Computed values

Within vdW-DF, NiFe (space group P4/nmm, tetragonal) (under biaxial strain of +2% in the (110) plane) is found to have a near-Fermi-level density of states (DOS, window half-width ≈ 0.2 eV) of 0.899 states/eV per atom, a mean carrier speed at the Fermi energy of 3.070 10⁵ m/s, a spin polarisation of the electronic states near the Fermi level of -51.01 % and a highest spin magnetic moment among all atomic sites of 2.589 Bohr magnetons. As measured, unstrained Fe0.5Ni0.5 (alloy, Fm-3m) has an ordered moment of 2.54 μB (single crystal, for Fe, 300 K, disordered, neutron scattering). GeIn2S2Te2 (space group Imm2) was studied in r2SCAN meta-GGA, where its near-Fermi-level density of states (DOS, window half-width ≈ 0.2 eV) equals 0.193 states/eV per atom. FeCoPdAu (space group Pmmm, orthorhombic) (in the FeCoPdNi lattice) was studied in BLYP, where its near-Fermi-level density of states (DOS, window half-width ≈ 0.2 eV) equals 0.827 states/eV per atom, its mean carrier speed at the Fermi energy equals 3.395 10⁵ m/s, its spin polarisation of the electronic states near the Fermi level equals -69.21 % and its highest spin magnetic moment among all atomic sites equals 2.739 Bohr magnetons. Within DFT (PBE), MoRu (space group P-6m2, hexagonal) (biaxially strained by -3.6% in the (0001) plane, cell otherwise fixed) is found to have a near-Fermi-level density of states (DOS, window half-width ≈ 0.2 eV) of 0.796 states/eV per atom, a mean carrier speed at the Fermi energy of 5.833 10⁵ m/s, a strain energy of 89.18 meV atom⁻¹ and an average in-plane stress (tensile positive) of -29.48 GPa. Within PBE+D3(BJ), MoReS2Te2 (space group P3m1, trigonal) is found to have a near-Fermi-level density of states (DOS, window half-width ≈ 0.2 eV) of 0.429 states/eV per atom. GdPt3 (space group Pm-3m) was studied in DFT (PBE), where its near-Fermi-level density of states (DOS, window half-width ≈ 0.2 eV) equals 0.660 states/eV per atom, its mean carrier speed at the Fermi energy equals 4.144 10⁵ m/s, its spin polarisation of the electronic states near the Fermi level equals -2.24 % and its highest spin magnetic moment among all atomic sites equals 6.957 Bohr magnetons. ordered W0.5Mo0.5N (space group Pmm2, orthorhombic) (under biaxial strain of +2% in the (001) plane) was studied in DFT (PBE), where its near-Fermi-level density of states (DOS, window half-width ≈ 0.2 eV) equals 0.547 states/eV per atom, its mean carrier speed at the Fermi energy equals 5.157 10⁵ m/s, its strain energy equals 18.78 meV atom⁻¹ and its average in-plane stress (tensile positive) equals 14.13 GPa. Within LDA (VWN), Zr3Nb3C4 (space group P3m1, trigonal) (at 5 GPa) is found to have a near-Fermi-level density of states (DOS, window half-width ≈ 0.2 eV) of 0.517 states/eV per atom. A freestanding sheet of ZrSeTe (strained -1.5% along both in-plane axes) was studied in DFT (PBEsol), where its near-Fermi-level density of states (DOS, window half-width ≈ 0.2 eV) equals 0.312 states/eV per atom, its strain energy equals 3.253 meV atom⁻¹ and its average in-plane stress σ_2D (+ tensile, − compressive) equals -0.703 N/m. Si4GeCSn2 (space group Cm, monoclinic) (under biaxial strain of +0.75% in the (001) plane) was studied in r2SCAN meta-GGA, where its near-Fermi-level density of states (DOS, window half-width ≈ 0.2 eV) equals 0.079 states/eV per atom, its strain energy equals 1.169 meV atom⁻¹ and its average in-plane stress (tensile positive) equals 1.242 GPa. C15 HfW2 (space group Fd-3m) was studied in DFT-LDA, where its near-Fermi-level density of states (DOS, window half-width ≈ 0.2 eV) equals 0.456 states/eV per atom. A freestanding sheet of WTaTe4 was studied in DFT (PBE), where its near-Fermi-level density of states (DOS, window half-width ≈ 0.2 eV) equals 0.298 states/eV per atom. SrRuO3 (space group Imma, orthorhombic) was studied in r2SCAN meta-GGA, where its near-Fermi-level density of states (DOS, window half-width ≈ 0.2 eV) equals 0.238 states/eV per atom, its spin polarisation of the electronic states near the Fermi level equals -98.84 % and its highest spin magnetic moment among all atomic sites equals 1.425 Bohr magnetons. Measurements on SrRuO3 (perovskite, Pnma) find an ordered moment of 1.4 μB (for Ru, neutron diffraction). TiAlAs (space group Fdd2, orthorhombic) was studied in optB88-vdW, where its near-Fermi-level density of states (DOS, window half-width ≈ 0.2 eV) equals 0.353 states/eV per atom. Within DFT-LDA, Sr2MoCrO6 (space group P4/mmm) (remark: not the ground state) is found to have a near-Fermi-level density of states (DOS, window half-width ≈ 0.2 eV) of 0.400 states/eV per atom and a spin polarisation of the electronic states near the Fermi level of 38.82 %. AlB2-type MoB2 (shear strain of +1.5% between the [0001] and [11-20] directions) was studied in DFT (PBEsol), where its near-Fermi-level density of states (DOS, window half-width ≈ 0.2 eV) equals 0.483 states/eV per atom, its mean carrier speed at the Fermi energy equals 6.516 10⁵ m/s, its strain energy equals 0.944 meV atom⁻¹ and its shear component of the stress tensor equals 2.391 GPa. Within rev-vdW-DF2, CdAgCu (space group Imma, orthorhombic) is found to have a near-Fermi-level density of states (DOS, window half-width ≈ 0.2 eV) of 0.337 states/eV per atom. PbSiBi2 (space group P3m1, trigonal) was studied in r2SCAN meta-GGA, where its near-Fermi-level density of states (DOS, window half-width ≈ 0.2 eV) equals 0.235 states/eV per atom and its mean carrier speed at the Fermi energy equals 7.111 10⁵ m/s. Within RPBE, RuIr3Ni2 (space group P3m1, trigonal) is found to have a near-Fermi-level density of states (DOS, window half-width ≈ 0.2 eV) of 1.411 states/eV per atom. Within r2SCAN+D3(BJ), Al2SbBi (space group P4mm) is found to have a near-Fermi-level density of states (DOS, window half-width ≈ 0.2 eV) of 0.135 states/eV per atom. TaWSe4 (space group P-6m2, hexagonal) (in the TaWS4 lattice) was studied in DFT (PBE), where its near-Fermi-level density of states (DOS, window half-width ≈ 0.2 eV) equals 0.466 states/eV per atom. SrGa3 (space group Pm-3m, cubic) was studied in PBE+D3(BJ) (remark: doubtful), where its near-Fermi-level density of states (DOS, window half-width ≈ 0.2 eV) equals 0.507 states/eV per atom and its mean carrier speed at the Fermi energy equals 7.832 10⁵ m/s. CuZnS2 (space group P-4m2, tetragonal) was studied in DFT (PBE), where its near-Fermi-level density of states (DOS, window half-width ≈ 0.2 eV) equals 0.683 states/eV per atom and its mean carrier speed at the Fermi energy equals 3.214 10⁵ m/s. Within r2SCAN meta-GGA, La2MoN2O2 (space group P-6m2, hexagonal) (at 2.5 GPa) is found to have a near-Fermi-level density of states (DOS, window half-width ≈ 0.2 eV) of 0.131 states/eV per atom and a highest spin magnetic moment among all atomic sites of 0.747 Bohr magnetons.